* SnSi3 (Pmma), -3% uniaxial strain along [001], other dimensions held: rSCAN density of states within about 0.2 eV of the Fermi level 0.097 states/eV per atom
* VMnGa (I4mm): r²SCAN volume 12.5 Å³/atom